crystal & space group & case & theory & remark & result \\
\hline
Si (silicon) & - & $\mathrm{N_{i}}$-$\mathrm{C_{i}}$ pair, charge 0, Cs symmetry, local vibrational mode: the 3rd highest of 6, shared by the defect's N and C & DFT (r2SCAN) & - & harmonic frequency 745 cm-1; harmonic mode frequency ω (64-site supercell, Brillouin zone sampled at one point) 739 cm-1; harmonic wavenumber after ¹⁴N → ¹⁵N isotopic substitution at the defect N atom 740 cm-1; harmonic frequency with ¹³C substituted for ¹²C at the defect C atom 740 cm-1 \\
ligand substitution [Al(H$_{3}$SiO$_{4}$)(H$_{2}$O)$_{5}$]²⁺ + H$_{3}$SiO$_{4}$⁻ ⇄ [Al(H$_{3}$SiO$_{4}$)$_{2}$(H$_{2}$O)$_{4}$]⁺ + H$_{2}$O in aqueous medium & - & ligand, in any protonation state: silicate & LC-ωPBE-D3(BJ)/SMD//B3LYP-D4 with no outer waters & the same calculation in ωB97M-V/SMD missed its lab check; the method's mean absolute error on like measurements is 8.8 log units & log stability constant (log₁₀ K) at 25 °C 17.3 \\
elementary step NH$_{3}$* → NH$_{2}$* + H* on Ru(0001) precovered with 1.3 cyclopentadienyl groups per nm² & - & 1.59 nm² cell & harmonic transition-state theory on RPBE//rev-vdW-DF2 & - & log10(k$_{1}$/s⁻¹), forward step, T = 200 °C 1.3; log10(k$_{1}$/s⁻¹), forward step, T = 300 °C 3.3; log10(k$_{1}$/s⁻¹), forward step, T = 400 °C 4.8; 300 °C reverse rate constant per site at unit coverages, log10(k/s⁻¹) 2.1 \\
SiF$_{3}$CH$_{3}$* on Si-terminated NiSi$_{2}$(111) & - & - & rev-vdW-DF2 & this method missed its lab check & chemisorption or physisorption energy (negative if bound) -0.27 eV; ΔE$_{form}$ (ref. CH$_{4}$(g), SiH$_{4}$(g), HF(g), H$_{2}$(g)) -4.13 eV \\
layered hexagonal Al$_{0.67}$Sc$_{0.33}$N co-doped with 8.33 cat% Mg and 8.33 cat% Ti, held flat & - & stress-free, one quasi-random Al24Sc16Ti4Mg4N48 cell & r2SCAN+rVV10 & not checked against measurements & lattice constant a 3.466 Å; unit-cell dimension along the c axis 4.309 Å \\
gaseous [NbCl5]2 & - & name: niobium pentachloride dimer & ωB97M-V without VV10//ωB97X-D3(BJ) & not checked against measurements & α$_{iso}$ (static, electronic) 35.2 Å^3 \\
gas-phase reaction SiH3Cl + NH3 → SiH2Cl(NH2) + H2 & - & - & CCSD(T)//PBE0-D3(BJ) & - & enthalpy change of the reaction at 298 K -54.4 kJ/mol \\
reaction Rh(cod)(Cp)* → Rh(cyclo[CCHCHCHCH])(cod)* + H* on Rh(111) precovered with 5.7 NH per nm² & - & 1.57 nm² cell, cod: 1,5-cyclooctadiene & rev-vdW-DF2 & this method missed its lab check on clean surfaces' barriers; it binds differently on the clean surface & ΔE$_{a}$,app (covered − clean), with gas-phase reference states 0.86 eV \\
aqueous cleavage of the Sn-O bond of Sn(CH3)(OH)2-OSn(OH)2CH3 (a cluster model of a tin-oxo resist) by acid hydrolysis with H3O⁺ & - & 3 further explicit waters, etchant at 1 mol/L, hydrolysis & ωB97M-V/SMD//B3LYP-D4 & this method missed its lab check; the change with temperature is unreliable; rough, as its top isn't a saddle; the metal has fewer neighbors than in many solids, so may react far more easily than its film; the metal may hold too few waters; ωB97M-V's barriers on metals are below measured ones; forms with a further bridge, which can be much lower, were left out & maximum Gibbs energy rise from the reactants or any minimum to a later transition state at 80 °C 12.2 kJ/mol; log10(k$_{Eyring}$/s⁻¹) per bond at 80 °C with 1 mol/L etchant 11.1; maximum Gibbs energy rise from the reactants or any minimum to a later transition state at 160 °C 17.2 kJ/mol; log10(k$_{Eyring}$/s⁻¹) per bond at 160 °C with 1 mol/L etchant 10.9 \\
ZnSe (zinc selenide) & F$\bar{4}$3m, cubic & Cl_Se at the ISF on the (111) plane, charge +1 & PBEsol on r2SCAN geometries & not checked against measurements & dopant segregation energy at the site closest to the fault plane, taken from the side of the polar fault with the lower dopant energy, negative values meaning segregation is favored -0.009 eV; dopant segregation energy at the most favorable site near the fault, taken from the side of the polar fault with the lower dopant energy, negative values meaning segregation is favored -0.012 eV \\
the reaction CH3CH* → CH3C* + H* on Al-terminated γ-TiAl(110) & - & - & harmonic transition-state theory on rev-vdW-DF2 & this method missed its lab check on barriers & log10(k$_{1}$/s⁻¹), forward step, T = 200 °C 10.2; log10(k$_{1}$/s⁻¹), forward step, T = 300 °C 10.8; log10(k$_{1}$/s⁻¹), forward step, T = 400 °C 11.2; 300 °C reverse rate constant per site at unit coverages, log10(k/s⁻¹) 5.8 \\
TiSi$_{2}$ (titanium disilicide) & Fddd, orthorhombic & isolated 1.85 nm thick (010) slab, with a the shortest axis and c the longest, 27 atomic layers, both faces Si-terminated and cut 0.72 Å above the next Ti layer, 300 K, current along [100], by projection on atomic spheres & DFT (r2SCAN) & - & fraction of the ballistic conductance carried by layer 19 from the top (Si) 0.9 %; fraction of the ballistic conductance carried by layer 20 from the top (Ti) 8.3 %; fraction of the ballistic conductance carried by layer 21 from the top (Si) 1.0 %; fraction of the ballistic conductance carried by layer 22 from the top (Si) 0.9 %; fraction of the ballistic conductance carried by layer 23 from the top (Ti) 8.1 %; fraction of the ballistic conductance carried by layer 24 from the top (Si) 0.9 % \\